{"compound": "NiSi (nickel monosilicide)", "space_group": "Pnma", "system": "bound F–vacancy pair, with the vacancy on the Ni site,, F coordination: 2 Si, incl. E_f(V_Ni) vs. elemental Ni, F source: HF, H2 released", "method": "PBEsol on rescaled r2SCAN geometries", "remark": "not checked against measurements", "energy of solution ΔE_sol (ZPE not included) [eV]": 3.71, "energy of solution corrected for zero-point vibrations using r2SCAN frequencies [eV]": 3.65}
{"compound": "RuAl (ruthenium aluminide)", "space_group": "Pm-3m", "system": "bound C–vacancy pair, with the vacancy on the Ru site,, C coordinated by 2 Al and 3 Ru, vacancy formation energy included, C from CH4 releasing H2, removed Ru referenced to elemental Ru", "method": "r2SCAN meta-GGA", "remark": "not checked against measurements; a site further from the vacancy may bind it more", "energy of solution ΔE_sol (ZPE not included) [eV]": 4.30, "heat of solution with zero-point correction [eV]": 3.76}
{"compound": "excess Ru atom dissolved in P-doped SiO2 glass with P:Si of 1:8", "system": "q = +2 e, Fermi level in mid-gap, arithmetic mean over the global-minimum sites of the cells", "method": "PBEsol on r2SCAN geometries", "remark": "not checked against measurements; the glass is a bond-switching model", "solution energy with respect to elemental bulk Ru [eV]": 6.76, "solution energy referenced to the isolated Ru atom [eV]": -1.00}
{"compound": "hydrogenated a-Si containing 10 atomic percent hydrogen (represented by H12Si108)", "system": "one H2 molecule, at the minimum-energy site of one simulation cell, centre 2.89 Å from the closest atom of the guest-free glass, closest contact H···Si = 2.66 Å", "method": "r2SCAN on r2SCAN+rVV10 geometries", "remark": "not checked against measurements; a learned potential made the glass", "incorporation energy relative to the isolated gas species (negative if bound) [eV]": 0.12}
{"compound": "FSG (SiOF) with 7 at.% F (modeled as Si36F8O68)", "system": "one He atom, at the minimum-energy site of one simulation cell, centre 3.17 Å from the closest atom of the guest-free glass, closest contact He···O = 3.18 Å", "method": "r2SCAN+rVV10", "remark": "not checked against measurements; the glass is a bond-switching model", "incorporation energy relative to the isolated gas species (negative if bound) [eV]": -0.05, "ZPE term in the dissolution energy [eV]": 0.01}
{"compound": "SiOₓ glass (x = 1.75, simulated as Si40O70)", "system": "one H2O molecule, at the minimum-energy site of one simulation cell, centre 2.84 Å from the closest atom of the guest-free glass, closest contact H···O = 2.13 Å", "method": "r2SCAN on r2SCAN+rVV10 geometries", "remark": "not checked against measurements; the glass is a bond-switching model", "incorporation energy relative to the isolated gas species (negative if bound) [eV]": -0.33}
{"compound": "non-crystalline SiC hydrogenated to 42 at.% H (cell formula Si40C44H60)", "system": "one Kr atom, at the minimum-energy site of one simulation cell, centre 1.64 Å from the closest atom of the guest-free glass, closest contact Kr···H = 2.37 Å", "method": "rev-vdW-DF2 on r2SCAN+rVV10 geometries", "remark": "not checked against measurements; the glass is a bond-switching model", "incorporation energy relative to the isolated gas species (negative if bound) [eV]": 0.75}
{"compound": "Al3Sc (scandium trialuminide)", "space_group": "Pm-3m", "system": "bound I–vacancy pair, with the vacancy on the Al site,, I coordinated by 4 Sc and 8 Al, vacancy formation energy included, I from HI releasing H2, removed Al referenced to elemental Al", "method": "r2SCAN meta-GGA", "remark": "not checked against measurements", "energy of solution ΔE_sol (ZPE not included) [eV]": 3.17, "heat of solution with zero-point correction [eV]": 3.18}
{"compound": "TiAl3 (titanium trialuminide)", "space_group": "I4/mmm", "system": "substitutional Hf impurity at the Al site (Hf(Al)), most favorable crystallographically distinct site", "method": "r2SCAN meta-GGA", "remark": "not checked against measurements", "heat of solution of hafnium (references: bulk Hf and bulk Al) [eV]": 0.54}
{"compound": "a-Si4O5N2", "system": "one CO2 molecule, at the minimum-energy site of one simulation cell, centre 2.87 Å from the closest atom of the guest-free glass, closest contact C···O = 2.86 Å", "method": "rev-vdW-DF2 on r2SCAN+rVV10 geometries", "remark": "not checked against measurements; a learned potential made the glass; for the intact gas, which may also react with the glass", "incorporation energy relative to the isolated gas species (negative if bound) [eV]": -0.42}
{"compound": "NiAl", "space_group": "Pm-3m", "system": "Fe on Ni's site, rich limits set by the pure elements or spontaneous vacancies, ignoring other compounds", "method": "PBEsol on r2SCAN geometries", "remark": "not checked against measurements", "solution energy of Fe under Ni-rich conditions, relative to bulk Fe [eV]": 0.65, "solution energy of Fe under Al-rich conditions, relative to bulk Fe [eV]": -0.47}
{"compound": "Cu_i in amorphous Ru37Ta37N26", "system": "largest-void insertion with ionic relaxation, mean of the per-site values", "method": "RPBE on r2SCAN geometries", "remark": "not checked against measurements; a learned potential made the glass", "solution energy with respect to elemental bulk Cu [eV]": 1.18}